| Formula | Symmetry | System | Functional | Remark | Result | measured |
|---|---|---|---|---|---|---|
| Sn2GeSe6 | C2/m | sheet, 2 layers | LDA | - | ionization potential (IP) 5.77 eV | - |
| CdZn<sub>2</sub>S<sub>2</sub>Se (11-20) surface | P3m1, no. 156 | film thickness 3.9 Å | vdW-DF | - | conduction band minimum below the vacuum level 3.42 eV | - |
| Zr<sub>6</sub>MnTe<sub>2</sub> | P-62m, no. 189 | - | r²SCAN | - | calculated band gap E<sub>g</sub> 0.00 eV | - |
| ordered In<sub>0.75</sub>Ga<sub>0.25</sub>Se | Cm, no. 8 | neutral Se vacancy defect (site 1 of 4), biaxially strained by +1% in the (10-10) plane, cell of 32 atoms | r²SCAN | - | calculated widest DOS gap near the Fermi level E<sub>F</sub> 0.544 eV; calculated gap between the highest occupied and lowest unoccupied levels 0.544 eV | - |
| LaIn<sub>2</sub>N<sub>3</sub> | P-3m1, no. 164 | neutral La vacancy defect, 24 atoms per supercell | r²SCAN+D4 | doubtful | total magnetization of the cell 3 Bohr magnetons | - |
| ordered Mg<sub>0.6</sub>Zn<sub>0.4</sub>O (010) surface | Immm, no. 71 | film thickness 4.2 Å | rigid-ion Morse (force field) | - | γ<sub>surf</sub> 1.05 J/m2 | - |
| ordered TiSi<sub>0.5</sub>Ge<sub>0.5</sub> | Pmmm, no. 47 | substitutional Zn on the Si site, 1-in-8 replacement | PBEsol | doubtful | substitution energy 0.62 eV | - |
| ordered WSe<sub>1.25</sub>Te<sub>0.75</sub> | P3m1, no. 156 | - | PBE+D3(BJ) | - | Voigt–Reuss–Hill shear modulus 44.45 GPa; isotropic Young's modulus in the Voigt–Reuss–Hill (VRH) scheme 105.2 GPa; elastic tensor component C<sub>11</sub> 179.3 GPa; elastic tensor component C<sub>12</sub> 30.90 GPa | - |
| Nb<sub>2</sub>O<sub>5</sub> (niobium pentoxide) | P2<sub>1</sub>/m, no. 11 | isolated sheet, N = 2 layers | PBE+D3(BJ) | - | ionization potential (IP) 9.27 eV | Nb2O5 (phase not stated): ionisation energy = 7.79 eV |
| SnMoS<sub>4</sub> | Pmmn, no. 59 | isolated sheet, 1-layer slab | LDA | - | E<sub>f</sub> -0.47 eV atom⁻¹ | - |
| BaPd<sub>2</sub>SbBi | Pmm2, no. 25 | neutral native Bi interstitial, 30 atoms per supercell | PBEsol | - | density of states within about 0.4 eV of the Fermi energy 0.438 states/eV per atom | - |
| Zn<sub>2</sub>As<sub>3</sub>I (001) surface | C2/c, no. 15 | film thickness 3.9 Å | PBE | - | calculated band gap E<sub>g</sub> 1.08 eV | - |